DFT results

Compound, Symmetry, System, Method, Remark, Vacuum work function [eV]
orthorhombic BaNiSi(001) surface, Cmce, 15.0 Å slab, HSE, doubtful: this k-mesh is coarse for a metal, 3.67